First-principles data

Compound  Case  Functional  Length of the new Si-Cl bond in the product [Å]  Length of the new Si-H bond in the product [Å]
silicon (100) surface in the 2×1 reconstruction with one hydrogen atom at each end of every dimer  etch step (*Si)2(*SiH)SiH + HCl(g) → (*Si)2SiHCl + *SiH2 (HCl breaking the Si-Si dimer bond; biaxially strained by +2%), supercell cross-section 1.23 nm²  r²SCAN+rVV10  2.07  1.48